DFT results

Formula & Symmetry & System & Functional & Remark & Result & measured \\
\hline
tetragonal Ag8Sn(001) surface & I4/mmm & thickness t = 6.1 Å & HISS & doubtful: it includes the strain energy of another functional's geometry & surface energy 0.84 J/m² & - \\
orthorhombic Ni2PdPt3Si6 & Pmm2 & - & r²SCAN & - & energy of formation -0.48 eV per atom & - \\
trigonal MgPb2S2Se & P3m1 & neutral point defect V_S (next to 3 Mg and 3 Pb), supercell of 24 atoms & r²SCAN & doubtful & calculated widest gap near the Fermi level 0.454 eV & - \\
Hf2PtSe3Te3 & - & neutral point defect V_Te (site 1 of 3) in a sheet, supercell of 27 atoms & HSE & - & calculated widest gap near the Fermi level 1.169 eV; calculated gap between filled and empty levels 1.169 eV & - \\
cubic NSc6Sn2 & Fm-3m & - & GGA-PBEsol & - & volume 19.5 Å³ per atom & - \\
tetragonal MgPt2Ti2 & P4/mbm & - & EAM (force field) & doubtful: it relaxed to a cell whose proportions differ from the given one's by over 8% & shear modulus (Hill average) 34.35 GPa; Young's modulus (Hill average) 94.12 GPa; elastic constant C11 153.1 GPa; elastic constant C12 102.1 GPa; elastic constant C13 98.55 GPa; elastic constant C33 183.4 GPa & - \\
Ta2Co3Au2 & R-3m & - & BEEF-vdW & - & energy of formation -0.06 eV per atom & - \\
orthorhombic AlBInP3(110) surface & Pmn2_1 & thickness t = 10.5 Å & GGA-PBEsol & - & surface energy 0.96 J/m² & - \\
Li2MnTeO6 & C2 & - & GGA-PBEsol & without LO-TO splitting & top optical phonon 666 cm⁻¹ & - \\
tetragonal ordered Mg0.4Cd0.2Zn0.4Se(100) surface & I-4m2 & thickness t = 4.1 Å & r2SCAN-L & - & electron affinity 3.37 eV & - \\
CdGeO3 perovskite & Pnma & - & r2SCAN+D3(BJ)-ATM & - & calculated band gap 1.98 eV & - \\
tetragonal IrPt8(001) surface & I4/mmm & thickness t = 3.9 Å & GGA-PBEsol & - & density of states within about 0.2 eV of the Fermi level 1.434 states/eV per atom & - \\
orthorhombic BiK8Na4P2Sb & Imm2 & - & GGA-PBEsol & - & mean distance from Bi to its 3 nearest neighbours 3.151 Å & - \\
monoclinic RuTa5(100) surface & C2/m & thickness t = 19.4 Å & GGA-PBEsol & - & density of states within about 0.2 eV of the Fermi level 0.851 states/eV per atom & - \\
trigonal HfSe8SnZr2 & P-3m1 & substitutional vanadium impurity at the Hf site, on 1 of 4 sublattice sites & PET-OMat-S+D3(BJ) (machine-learned potential) & - & substitution energy 2.71 eV & - \\
rhombohedral Pt2Te3 & R-3c & neutral point defect Te_i, supercell of 30 atoms & GGA-PBEsol & - & density of states within about 0.4 eV of the Fermi level 0.509 states/eV per atom & - \\
rhombohedral Cd3InO6Sc & R3m & point defect Na_Cd (site 2 of 3), on 1 of 12 sublattice sites & vdW-DF-C09 & doubtful: it includes the strain energy of another functional's geometry & substitution energy 0.63 eV & - \\
rhombohedral Bi2Cs2HgRb2 & R-3m & - & SCAN+rVV10 & doubtful: it includes the strain energy of another functional's geometry & energy of formation -0.47 eV per atom & - \\
tetragonal AgGa4La2Zn3 & P-4m2 & neutral point defect V_Zn (4-fold site), supercell of 30 atoms & r²SCAN & - & density of states within about 0.4 eV of the Fermi level 0.431 states/eV per atom & - \\
La2W2O9 & P-1 & Sc substituting for La (site 1 of 2), 1 in 4 & GGA-PBEsol & - & substitution energy 2.02 eV & - \\
monoclinic Nb4Ni9Ti2 & Cm & - & HSE & - & density of states within about 0.4 eV of the Fermi level 0.627 states/eV per atom & - \\
chalcopyrite cadmium silicon phosphide & - & point defect Se_Si, on 1 of 8 sublattice sites & DD-r2SCANH & - & calculated widest gap near the Fermi level 1.045 eV; calculated gap between filled and empty levels 1.045 eV & undoped CdSiP2 (chalcopyrite, I-42d): band gap = 2.1 eV (77 K, pseudodirect) \\
BaCuSF & P4/nmm & (100) surface, 4.0 Å film & HSE & - & surface energy 0.54 J/m² & - \\
hexagonal HfPo & P6_3/mmc & - & r2SCAN+SOC & doubtful: it includes the strain energy of another functional's geometry & energy of formation -0.05 eV per atom & - \\
monoclinic AsFe2PSe2 & P2_1 & - & GGA-PBEsol & - & mean electron mass 2.33 electron masses & - \\
tetragonal Lu2MoO6(101) surface & I-42m & thickness t = 15.4 Å & HSE & - & electron affinity 2.88 eV & - \\
orthorhombic Hg2MgSSe2 & Cmc2_1 & - & r2SCAN+D3(BJ)-ATM & - & volume 26.8 Å³ per atom & - \\
trigonal CoSTe & P3m1 & atomically thin sheet, thickness 1 layer & r2SCAN+rVV10 & doubtful & work function 4.58 eV & - \\
hexagonal Co3Ta(0001) surface & P6_3/mmc & thickness t = 10.3 Å & GGA-PBEsol & - & surface energy 2.92 J/m² & - \\
monoclinic AgF5Fr(100) surface & C2/m & thickness t = 8.9 Å & HISS & - & work function 9.60 eV & - \\
Sr6PtBi2 & P-62m & neutral Sr-on-Bi antisite, 27-atom cell, from the pure elements & HSE & doubtful: it includes the strain energy of another functional's geometry & defect formation energy 3.93 eV & - \\
monoclinic AsCa2NZn(100) surface & P2_1/m & thickness t = 12.7 Å & HSE & - & calculated band gap 1.15 eV & - \\